Simulation summary

crystal	case	method	remark	lower-bound log₁₀ uptake-rate ratio, TiN(100)/HfO₂, at 150 °C	lower-bound log₁₀ uptake-rate ratio, TiN(100)/HfO₂, at 250 °C	lower-bound log₁₀ uptake-rate ratio, TiN(100)/HfO₂, at 350 °C	upper bound on log10(r_TiN(100)/r_HfO₂) at 150 °C	upper bound on log10(r_TiN(100)/r_HfO₂) at 250 °C	upper bound on log10(r_TiN(100)/r_HfO₂) at 350 °C
bare (100) face of TiN vs. amorphous HfO₂ with 6.7 OH per nm²	initial uptake of tetrakis(dimethylamido)hafnium after the inhibitor acetylacetone (enol) (100 Pa; a full layer wherever it stays), precursor at 10 Pa	transition-state theory on r2SCAN+rVV10 (no better than guessing on published processes)	this method missed its lab check on sticking probabilities; first steps on ideal surfaces, not a film's selectivity; one patch of a glass that a learned potential made; the limits are for a further step that takes 1 s or no time; this approach missed its lab check on selectivity; uptake on HfO2 may be too low; uptake on TiN(100) may be too low	-32.1	-26.2	-22.1	-25.3	-17.9	-13.3